| Formula | Symmetry | System | Functional | Remark | Hole eff. mass (directional harmonic avg.) [m₀] |
|---|---|---|---|---|---|
| MgCdZn4O6 | P3m1 | - | TASK | - | 1.093 |
| Pb2H2Cl4 | P21/c | - | LDA | - | 0.915 |
| Y3Sc3In2N8 | P2/m | - | LAK | - | 0.493 |
| YAl2GaN4 | Cmmm | - | r2SCAN | - | 0.613 |
| ordered PbSe0.5S0.5 | P-4m2 | - | HSEsol | doubtful | 0.535 |
| ordered Sr2Zn0.5Cd0.5Ge2OS6 | P-4 | - | LDA | doubtful | 1.594 |
| Cs2HgSnS4 | C2 | - | PBEsol | - | 1.739 |
| ZrTeS4 | P2/m | - | LDA | - | 0.194 |
| tetrabromosilane | C2/c | - | mBEEF | doubtful | 5.280 |
| MgZrSi2O7 | C2 | - | r2SCAN | - | 2.504 |
| Mo2VReS8 | Imm2 | +2.4% biaxial strain in the (010) plane | r2SCAN+rVV10 | doubtful: the gap is so narrow that the bands may be inverted | 0.721 |
| HgAl4As4Se | R3m | on the lattice of HgGa4As4Se | PBEsol | - | 0.242 |